Calculated properties

[GGA-PBEsol] Cu4ZnCdPb2Te8 (space group Amm2, no. 38): formation energy = -0.10 eV per atom
[MACE-MPA-0 (machine-learned potential)] Co2ZnSi (space group Fm-3m): formation energy = -0.31 eV per atom
[HSE] Co3CuNi (space group Cm, no. 8) (remark: doubtful: the cell isn't fully relaxed): formation energy = -0.06 eV per atom
[HSE] FrK2NbO4 (space group I-42m, no. 121): formation energy = -2.22 eV per atom
[r²SCAN+SOC] BaZnP (space group C2/m): formation energy = -0.86 eV per atom
[BEEF-vdW] K5CuBi2 (space group R-3m, no. 166): formation energy = -0.33 eV per atom
[rVV10] Y2CI2 (space group R-3m, no. 166): formation energy = -1.24 eV per atom
[GGA-PBEsol] AgSeF5 (space group Cc, no. 9): formation energy = -1.49 eV per atom